Calculated properties

At the DD-PBE0 on HSE06 geometries level, Cr replacing Al (Cr_Al) in sapphire (aluminum oxide) (charge -1, spin 2, about C1 symmetry) shows a total spin population on the Al atoms of 0.03 electrons, a total spin population on the Cr atoms of 3.65 electrons and a total spin population on the O atoms of 0.32 electrons.